otherwise uncovered silicon (001) surface with 2×1 periodicity, reaction GeCl3* → GeCl2* + Cl* (decomposition of an adsorbed fragment; the group's Cl moves to a surface Si atom that is two bonds from its site, and its Ge atom bonds to a surface Si atom that is two bonds from its site) at the two atoms of one dimer (Si-GeCl3 and Si-Cl), 2.36 nm² cell / rev-vdW-DF2//r2SCAN+rVV10 (remark: not checked against measurements; the path was followed in a higher electronic state; the surface rearranged as it relaxed) / ΔrE: -0.83 eV
GaAs, Cu_Ga-Li_i complex, in its lowest form at each charge / r2SCAN meta-GGA / (0/−) defect level above the top of the valence band: 0.11 eV / shift per unit pressure of the (0/-1) defect level measured from the valence band edge, ET − EV: -1 meV/GPa / pressure coefficient of the depth of the (0/-1) charge transition level below the conduction band edge: 111 meV/GPa